DFT results

According to HISS, the (10-10) surface of V2GaC (P63/mmc) (7.5 Å film) has a calculated band gap of 0.0 eV. At the r²SCAN level, a two-dimensional crystal of monoclinic ZrSeTe (C2/m, no. 12) (1-layer-thick film) shows a VBM depth below vacuum of 5.1 eV. According to r²SCAN+D3(BJ)+SOC, orthorhombic Hf₂N (Pnnm, no. 58) has an average DOS within approximately ±0.2 eV of the Fermi level of 0.390 states/eV per atom. At the r²SCAN+SOC level, tetragonal SrY₃Zn₄ (P4/mmm, no. 123) shows an average DOS within approximately ±0.4 eV of the Fermi level of 0.702 states/eV per atom. At the HSE level, an orthorhombic Y₆RhZn₅(010) slab (Cmmm, no. 65) (22.2 Å thin film) shows a calculated band gap of 0.0 eV. At the SevenNet-l3i5 (machine-learned potential) level, monoclinic Sc₆O₄N (C2, no. 5) shows a VRH shear modulus G of 72.68 GPa, a modulus of elasticity (Hill average) of 188.8 GPa, an ω_max(Γ) of the simulation cell of 522.9 cm⁻¹, an excess enthalpy over a mechanical mixture of C2/m Sc₆N₅ and C2/m Sc₆O₅ of -31.94 meV atom⁻¹, a Poisson's ratio (Hill) of 0.299 and a longitudinal sound velocity v_l (polycrystalline) of 7.756 km s⁻¹. According to mBEEF, a monoclinic MgY₂F₈(110) slab (C2/m, no. 12) (11.0 Å thin film) has a calculated minimum direct energy gap of 6.952 eV. According to r²SCAN+rVV10, iron on the niobium site (5-fold site) in gamma-Nb₄N₃ (1/20 substitution) has a substitution energy E_sub of 2.0 eV. According to vdW-DF-C09, a tetragonal Ir₂CoPt(110) slab (P4mm, no. 99) (7.6 Å thin film) (remark: doubtful) has a net spin moment of 0.4 μB/atom. According to PET-OMat-S (machine-learned potential), germanium on the aluminum site in MoSi2-type Au₂Al (1/16 substitution) has a substitution energy E_sub of 1.3 eV. According to r²SCAN, tetragonal Sr₂CuGe₂O₇ (P4̄2₁m, no. 113) has a largest local spin magnetic moment μ_spin of 0.703 μ_B. At the r²SCAN+D3(BJ) level, sodium on the zinc site in wurtzite ZnS (1/18 substitution) shows a substitution energy E_sub of 1.3 eV. According to HISS, the (110) surface of tetragonal GeP (I4mm) (12.5 Å film) (remark: doubtful: it includes the strain energy of another functional's geometry) has an E_surf of 0.6 J m⁻². According to MVS, Co substituting for Ni in B20 NiSi (P213) (6.25% Co) has an average DOS within approximately ±0.4 eV of the Fermi level of 0.308 states/eV per atom. At the r²SCAN+rVV10 level, a cubic Sc₂RuNi(110) slab (Fm3̄m, no. 225) (8.9 Å thin film) shows an E_surf of 2.1 J m⁻². According to r²SCAN, Y3RhSi3 (P-1) has a lattice parameter along the a axis of 4.226 angstrom, a cell length b of 5.698 angstrom and a c of 12.86 angstrom.